DFT results

VAlO2 (space group R-3m) by DFT (r2SCAN) (remark: doubtful: the cells may be in different spin or electronic states, so their differences needn't come from the stated change) -> D_calc 4.376 g/cm³, length of lattice vector a 2.794 Å, unit cell dimension c 18.51 Å
SnSb2As (space group Pmm2) by PET-MAD-S 1.6 (machine-learned potential) -> average volume per atom 27.9 Å^3/atom
InNiSn (space group F-43m) by hybrid DFT (HSE06) -> D(E) averaged from about 0.2 eV below to about 0.2 eV above EF 0.277 states/eV per atom, average electron speed at the Fermi level 12.29 10⁵ m/s, G_Hill 44.60 GPa, Hill Young's modulus EH 115.5 GPa, elastic stiffness coefficient c11 160.0 GPa, elastic stiffness coefficient c12 60.50 GPa
CsRbAuCl (space group R3m) by DFT (PBEsol) -> average volume per atom 40.3 Å^3/atom
MgHg2Zn2Te5 (space group Imm2) by DFT (PBEsol) -> transverse acoustic velocity vT in polycrystalline form 1.609 km s⁻¹, ΘD (elastic) 170.1 K
Rb2HfBr6 (space group I4/m) by DD-r2SCANH+SOC -> calculated band-gap energy 5.66 eV
BaSrMgWO6 (space group F-43m), at 2.5 GPa by hybrid DFT (HSE06) -> calculated Eg^dir 4.450 eV
LaPdSi (space group P-6m2), +1.2% axial strain in the [1-100] direction by hybrid DFT (HSE06) (remark: without LO-TO splitting) -> top zone-centre optical mode 296 1/cm
Zr4GaSnN2 (space group P-6m2) by DFT (r2SCAN) -> phonon-induced electrical resistivity parallel to the basal plane at 300 K 25.33 μΩ-cm, phonon contribution to the c-axis resistivity at 300 K 66.57 μΩ-cm, electron-phonon mass enhancement parameter λ 0.568, mean free path of electrons at 300 K 4.864 nm
CdGaSbS (space group R3m) by MVS -> electron effective mass m* 0.21 mₑ
Rh2IrCu3 (space group Amm2) by SOGGA -> average volume per atom 12.6 Å^3/atom
Pd3Al (space group Pm-3m) by DFT-LDA -> average volume per atom 13.9 Å^3/atom
ordered W0.75Mo0.25Ta2 (space group Immm), at 8 GPa by N12 -> D(E) averaged from about 0.4 eV below to about 0.4 eV above EF 0.916 states/eV per atom
Sr2Ge (space group Fm-3m) by DFT (PBEsol) (remark: doubtful: the gap is so narrow that the bands may be inverted) -> electron effective mass m* 0.52 mₑ
Ba3MoO6 (space group C2/m) by MACE-MPA-0 (machine-learned potential) -> lowest ω_opt(Γ) (< 0 if imaginary) 61.85 1/cm
MgCd5S6 (space group Cm), under biaxial strain of -3.6% in the (010) plane by WC -> average volume per atom 23.8 Å^3/atom
InScO3 (space group R3c) by DFT (r2SCAN) (remark: without LO-TO splitting) -> top zone-centre optical mode 636 1/cm
B2CS (space group I-42d) by DFT (PBEsol) (remark: without LO-TO splitting) -> top zone-centre optical mode 1023 1/cm
Sc2S2Se (space group Immm) by PET-MAD-S 1.6 (machine-learned potential) (remark: without LO-TO splitting) -> top zone-centre optical mode 320 1/cm
TiPt2S3Se3 (space group Cm), under biaxial strain of -2.25% in the (001) plane by PET-OMAD-S+D3(BJ) (machine-learned potential) -> average volume per atom 17.9 Å^3/atom
CuInGa4Se8 (space group P-42m) by PET-OMAD-S (machine-learned potential) -> E_form -0.52 eV per atom
Hf2TiC2 (space group R-3m) by r2SCAN-L -> E_form -0.85 eV per atom
Y3GaO (space group Pm-3m) by HISS -> lowest ω_opt(Γ) (< 0 if imaginary) 106.6 1/cm
Al2STe2 (space group Imm2) by SCAN+rVV10 -> hole effective mass (harmonic mean over directions) 0.546 mₑ
CuAgBi2O4 (space group C2/m) by OFR2 -> average volume per atom 17.2 Å^3/atom
Ti3Pt (space group Pm-3n), +4.5% shear strain between [001] and [110] by EAM (force field) -> lowest ω_opt(Γ) (< 0 if imaginary) 64.29 1/cm
Ba2Sr2Zn4Si3Ge (space group I4mm) by PET-OMAD-S (machine-learned potential) (remark: without LO-TO splitting) -> top zone-centre optical mode 264 1/cm
CsK3Ag2Sb2 (space group Pm) by DFT (PBEsol) -> average volume per atom 35.0 Å^3/atom
Ta6VCr2Co3 (space group Immm) by DFT (PBEsol) -> D(E) averaged from about 0.4 eV below to about 0.4 eV above EF 0.819 states/eV per atom, spin polarization P close to the Fermi level 18.97 %, G_Hill 90.55 GPa, Hill Young's modulus EH 240.5 GPa, Γ-point frequency of the computational cell's topmost phonon branch 286.9 1/cm, largest atomic spin magnetic moment 0.830 Bohr magnetons
V2SSeTe2 (space group R3m), lattice parameters set to Zr2SSeTe2 values by hybrid DFT (HSE06) -> calculated band-gap energy 0.00 eV
gamma-triphosphorus pentanitride (space group Imm2), at 4 GPa by DFT (r2SCAN) -> distance from nitrogen to the furthest atom in its first coordination sphere 1.735 Å, volumetric strain -2.940 %
lanthanum nickel borocarbide (LaNi2B2C) (space group I4/mmm), lattice parameters set to LaIr2B2C values by MACE-MPA-0 (machine-learned potential) (remark: without LO-TO splitting) -> top zone-centre optical mode 1170 1/cm